Simulation summary

Task: estimate the ωB97M-V//ωB97X-D3(BJ) result for the dipolar dissociation (DD) channel e⁻ + ZnCl2 → Cl⁻ + [ZnCl]⁺ + e⁻ (gas phase) (remark: not checked against measurements).
Answer: thermochemical reaction threshold ΔE(0 K) 9.70 eV

Task: estimate the r2SCAN ΔSCF result for a N-on-Si antisite in beta-Si3N4 (P6_3/m) (charge +1, atom: Si with 4 N at 1.72 to 1.80 Å, 2.9 Å from the defect) (remark: such values missed their lab check; the frozen core may make Si's shifts 10 to 20% too large).
Answer: ΔBE(Si 2p) vs. defect-free bulk 0.72 eV, Si 2p initial-state CLS vs. defect-free bulk 0.77 eV and final-state contribution to the Si 2p core-level shift relative to the perfect crystal -0.05 eV

Task: estimate the optB86b-vdW result for an anti-aligned SnSe2-on-GaSe bilayer in the AbbA BaC registry (sites lettered from the bottom, anions in capitals, strained to a common lattice) (remark: not checked against measurements; sensitive to the choice of valence shells).
Answer: distance from the top atomic plane of the lower layer to the bottom atomic plane of the upper layer 3.150 angstrom

Task: estimate the PBEsol result for wurtzite Al0.67Sc0.33N doped with Mg on 12.5% of cation sites and charge-compensated by vacancies on 4.17% of the N sites (stress-free, one quasi-random Al26Sc16Mg6N46 cell, single domain) (remark: not checked against measurements).
Answer: C11 247 GPa, C12 132 GPa, C13 116 GPa, C33 129 GPa and C44 91 GPa

Task: estimate the r2SCAN+rVV10//rev-vdW-DF2 result for SiBr3* dissociation to SiBr2* + Br* at the (111) surface of molybdenum (remark: the same calculation in rev-vdW-DF2 missed its lab check).
Answer: Ea from the adsorbed reactant 0.19 eV

Q: What does HSE06 give for Ru substituting for Al in α-Al2O3 (R-3c) (net spin 1 μB at charge -2 and 2 μB at charge -3, in a metastable form at charge -2) (remark: one charge is never the lowest (negative U))?
A: The (-2/-3) thermodynamic transition level above the valence band edge is 7.28 eV and the (-2/-3) thermodynamic transition level below the conduction band edge is 0.84 eV.

Task: estimate the r2SCAN with HSE06 band edges result for Mg substituting for Al in monoclinic ordered Ga0.125Al0.875N (Cm) (an ordered alloy, on the 2a site with 4 N neighbours at a mean 1.90 Å, in the growth that favours it most, with chemical potentials relative to the elements of -0.85 eV for Mg and -2.23 eV for Al) (remark: not checked against measurements).
Answer: E_f(q = -1, EF = E_VBM) 3.13 eV and formation energy (EF = Eg/2) 0.52 eV

Q: What does RPBE//r2SCAN+rVV10 give for an inhibitor layer of butylphosphonic acid (bound by BuPO3H2 → PC4H10O3* + ½ H2) on bare Co(0001) surface (1.47 nm² cell) (remark: r2SCAN+rVV10 missed its lab check on layers' densities and losses)?
A: The saturation uptake per unit area, until sites run out or further molecules gain over 1.4 eV less than the first is 4.8 molecules per nm².

Q: What does LDA give for charge-compensated Al/Ga co-doped polar orthorhombic Hf0.5Zr0.5O2 (Pca2_1) with Al on 3.12% and Ga on 3.12% of cation sites and vacancies on 1.56% of O sites (stress-free, one quasi-random Hf15Zr15AlGaO63 cell, uniform polarization reversal with oxygen crossing the cation planes, through Pbcm) (remark: not checked against measurements)?
A: The energy barrier for polarization reversal is 133.4 meV per formula unit, the energy of the switched state referenced to the as-built state, dopants staying on the same sites is 7.0 meV per formula unit and the Ps along c (ΔP/2) is 70.5 μC/cm².

Q: What does LAK with a full core hole on r2SCAN geometries give for an O atom (neighbours Ga at 1.88 Å (which has 4 O), Ga at 1.91 Å (4 O), Ga at 2.10 Å (5 O), Zn at 2.13 Å (5 O)) in amorphous In-Ga-Zn oxide (In:Ga:Zn = 1:3:2) (defect-free, quenched sample 4, 1 eV broadening, energy scale calibrated to ZnO's measured peak) (remark: not checked against measurements; a learned potential made the glass)?
A: The absolute height of the 1st of 2 peaks in the oxygen K-edge absorption spectrum is 1.15 Mb and the O K-edge XAS intensity at the top of peak 2 of 2 (as a cross section) is 1.08 Mb.

Task: estimate the HSE06 on r2SCAN+rVV10 geometries result for an unsupported (010) nanosheet comprising 6 cationic layers of orthorhombic Pca21-HfO2 (polar axis c, with 4 H2O taken up on each face per 26 Å² cell) (remark: the same calculation in r2SCAN+rVV10 missed its lab check).
Answer: surface energy (mean of both faces, relative to the crystal and free H2O at 0 K) -0.68 J/m2 and adsorption energy per H2O relative to the bare film (negative if favorable) -1.070 eV

Task: estimate the PBEsol result for a free-standing 0.93 nm diameter [110] nanowire of cubic CoAl (Pm-3m) (24 atoms per repeat, as Al12Co12).
Answer: maximum atomic magnetic moment 1.03 μB, minimum local magnetic moment (negative if antiparallel to the largest) -0.02 μB and summed site magnetic moments Σm_i per 24-atom cell 6.44 μB

Task: estimate the r2SCAN result for slip by 1/2[1-10] on (111) in cubic Si (Fd-3m) (in the shuffle set, with 2×10²⁰ free holes per cm³) (remark: not checked against measurements).
Answer: unstable SFE with out-of-plane relaxation only 1819 mJ/m², normalised shear displacement at the peak of the γ-line, out-of-plane relaxation only 0.5 and ideal shear strength (atoms relaxed only normal to the slip plane) 16.28 GPa

Task: estimate the rev-vdW-DF2 result for the formation of CH2NH* and an adsorbed hydrogen atom from CH3NH* on silicon-terminated C49-type TiSi2(021) (Miller indices for a < c < b).
Answer: length of the breaking C-H bond in the transition state 1.82 angstrom, modulus of the imaginary harmonic frequency of the transition structure on a rigid slab 502 cm-1, total net Bader charge of the adsorbed species in the TS geometry -1.25 e and zero-point energy correction to the forward activation energy -0.19 eV

Q: What does binary-encounter-Bethe (BEB) theory on Hartree-Fock orbitals with an ωB97M-V threshold give for gaseous B(NHMe)3 (name: tris(methylamino)borane) (remark: not checked against measurements)?
A: The peak value of the total electron ionisation cross-section Q_ion is 17.6 Å² and the electron energy at the peak of the ionisation cross section is 76 eV.

Task: estimate the rev-vdW-DF2 result for SiN(CH3)2(ads) on hex. MoSi2(10-11) (Si-term.) (remark: this method missed its lab check).
Answer: energy of formation from CH4(g), NH3(g), SiH4(g) and H2(g) 0.17 eV

Task: estimate the B2GP-PLYP-D3(BJ)//ωB97X-D3(BJ) result for the gas-phase ion-pair formation e⁻ + Zr(vinyl)Cl3 → Zr(vinyl)Cl2⁺ + Cl⁻ + e⁻ (remark: not checked against measurements).
Answer: thermochemical reaction threshold ΔE(0 K) 8.45 eV

Q: What does HISS give for interstitial-type O defect near the boundary of non-crystalline Al2O3 on non-crystalline InGaZn4O7 (5.4 Å into the amorphous Al2O3 from interface 2, bonded to 1 O at charge +2, bonded to 4 Al at charge -2) (remark: one site in one model; a metastable level in HSE06; the same calculation in HSE06 missed its lab check)?
A: The thermodynamic transition level ε(+2/+1) relative to the valence band maximum of amorphous InGaZn4O7 is 1.37 eV.

Q: What does transition-state theory on r2SCAN+rVV10 give for the ligand transfer F* + GeCl4 → Cl* + GeFCl3, which hands Cl to a top Zr atom (originally bonded to 6 F) on ZrF4(100) in the β phase (1.54 nm² cell) (remark: this method missed its lab check on barriers; the products lie above the transition state)?
A: The log10 of the pseudo-first-order rate constant in s⁻¹ per free site, from the gas at 1 Torr and 150 °C is -1.8, the log10 of the pseudo-first-order rate constant in s⁻¹ per free site, from the gas at 1 Torr and 250 °C is -1.4, the log10 of the pseudo-first-order rate constant in s⁻¹ per free site, from the gas at 1 Torr and 350 °C is -1.2, the log10 k (k in s⁻¹) at 150 °C, starting from the adsorbed state is 3.6, the log10 k (k in s⁻¹) at 250 °C, starting from the adsorbed state is 5.1 and the log10 k (k in s⁻¹) at 350 °C, starting from the adsorbed state is 6.2.

Task: estimate the scalar-relativistic CCSD(T) result for an isolated pair of neutral Br and Ru atoms (lowest electronic state found, spin-unrestricted) (remark: unlike r2SCAN's).
Answer: Nα − Nβ at R = 1 Å 1 and Nα − Nβ at R = 1.5 Å 1

Task: estimate the RPBE ΔSCF on r2SCAN+rVV10 geometries result for an F atom (bonded to Ge; one of 4 alike) of gaseous germanium tetrafluoride (GeF4) (isolated molecule).
Answer: F 1s core-electron binding energy (CEBE) relative to vacuum after calibration to a single measured line 693.65 eV and F 1s core-electron binding energy shift (ΔCEBE) relative to F bound to H in an isolated HF molecule -0.66 eV

Task: estimate the HSE06-D3//r2SCAN+rVV10 result for H2S adsorbate on a bare β-Ga2O3(010) slab (coverage 0.73 per nm², intact) (remark: not checked against measurements; the surface is metastable, as it has a lower form; at best metastable, as a reacted form is lower in r2SCAN+rVV10).
Answer: energy of adsorption, negative when adsorption is favorable -1.05 eV

Q: What does PBE0-D3(BJ) give for the gas-phase reaction Sn(CF3)Cl3 → SnCl3 + CF3?
A: The Sn-C bond length to the leaving ligand in the reactant is 2.210 angstrom, the total WMBO to the leaving ligand is 0.72, the relaxed force constant of the bond that breaks is 185 N/m, the total Bader charge of the departing ligand in the reactant complex is -0.35 e and the electronic dissociation energy to unrelaxed fragments is 237 kJ/mol.

Q: What does transition-state theory on optB88-vdW//r2SCAN+rVV10 give for the reaction [C6H6N]* + MoCl5 → Cl* + [C6H6N]MoCl4 at a full inhibitor layer of aniline (bound by aniline + OH* → C6H6N* + H2O; 2.7 per nm²) on a-TiO2 (4.1 OH/nm²) (1.46 nm² cell, gas at 10 Pa) (remark: not checked against measurements; from a constrained structure, not a true saddle; one patch of a glass that a learned potential made; the products lie above the transition state; with estimated vibrations)?
A: The log10 γ (γ = reaction probability per collision) at 400 °C is 0.0.